crystal & space group & system & functional & remark & result \\
\hline
SiI$_{2}$N(CH$_{3}$)$_{2}$_ads → SiIN(CH$_{3}$)$_{2}$_ads + I_ads on silicon-terminated tetragonal WSi$_{2}$(112) & - & - & RPBE//rev-vdW-DF2 & - & activation barrier from the adsorbed reactant 0.05 eV \\
α-cristobalite SiO2(101) with 4.9 single silanols per nm² & - & band of the Si-O stretch of O bonded to Hf and Si (mixed with the Hf-O stretch of O bonded to Hf and Si; motion of the slab's own bonds; one mode per cell) at the reacting site after the step O-Hf(C5H5)(NMe2)2* → O-HfH(C5H5)(NMe2)* + MeN=CH2 (earlier: HfCp(NMe2)3 binds at O-H and loses NMe2 as HNMe2), 1.6 nm² cell & r2SCAN+rVV10 & not checked against measurements; the product may have lower forms & infrared intensity (per cell, field normal to the surface) 420 km/mol \\
gas-phase reaction SiH3(StBu) → SiH3 + StBu & - & - & r2SCAN-D4//PBE0-D3(BJ) & not checked against measurements & bond dissociation enthalpy at 298 K 335.0 kJ/mol \\
homogeneous gas-phase silylation step MoO$_{2}$Br$_{2}$ + SiH$_{4}$ → MoO$_{2}$(SiH$_{3}$)Br + HBr & - & - & transition-state theory with Eckart tunneling on PBE0-D3(BJ)//ωB97X-D3(BJ) & not checked against measurements & log10 of the rate constant in cm³ molecule⁻¹ s⁻¹ (100 °C, high-pressure limit) -33.4; log10 of the rate constant in cm³ molecule⁻¹ s⁻¹ (200 °C, high-pressure limit) -29.0; log10 of the rate constant in cm³ molecule⁻¹ s⁻¹ (300 °C, high-pressure limit) -26.0; log10 of the rate constant in cm³ molecule⁻¹ s⁻¹ (400 °C, high-pressure limit) -23.9 \\
CH$_{3}$NH(ads) → CH$_{3}$N(ads) + H(ads) on Al-terminated θ-phase CuAl$_{2}$(001) & - & - & harmonic transition-state theory on optB88-vdW//rev-vdW-DF2 & the same calculation in rev-vdW-DF2 missed its lab check on barriers & log10 of the forward rate constant in s⁻¹ (200 °C) 3.7; log10 of the forward rate constant in s⁻¹ (300 °C) 5.5; log10 of the forward rate constant in s⁻¹ (400 °C) 6.7; log10 of the backward rate constant in s⁻¹ (300 °C, per site at unit coverages) 1.2 \\
GaP & - & As substitutional on P ($\mathrm{As_{P}}$), neutral & PBEsol & - & distance from As to Ga (the 4 nearest Ga) 2.43 Å; stretching force constant between As and Ga (the 4 nearest Ga) 6.7 eV/Å² \\
NaCl-type AlN with Ga substituting 66.7% of the cations & - & stress-free, one quasi-random Ga32Al16N48 cell & r2SCAN+rVV10 & this method missed its lab check & energy relative to the wurtzite phase 734.5 meV per formula unit \\
beta-Si3N4 & P63/m & interstitial C, net spin 0 μB at charge +2 and 1 μB at charge +1 & HISS & - & mass-weighted displacement ΔQ between the charge states (+2/+1) 4.10 amu^½ Å; largest displacement of an atom between the charge states (+2/+1) 0.53 Å \\